Calculated properties

am-InGaZnO₄, nearest metal to an H on metal at interstitial H (charge -1) / HSE06 on r²SCAN geometries (remark: such values missed their lab check, which had only other elements; a learned potential made the glass; some sites include a lasting rearrangement of the glass; most sites probably have a lower form) / unsigned ¹¹⁵In QCC (C_Q), avg. of 16 In sites: 233 MHz / magnitude of the ¹¹⁵In NQCC C_Q, lowest of 16 In-occupied sites: 118 MHz / largest ¹¹⁵In NMR quadrupolar coupling magnitude C_Q among 16 sites where the atom in question is indium: 441 MHz / 1σ width of the distribution of indium-115 quadrupolar coupling (C_Q) magnitudes over 16 In sites: 91 MHz / size of the quadrupole coupling C_Q of ¹¹⁵In (mean over the 8 sites where it's bonded to 4 O and 1 H): 257 MHz / size of the quadrupole coupling C_Q of ¹¹⁵In (mean over the 8 sites where it's bonded to 5 O and 1 H): 209 MHz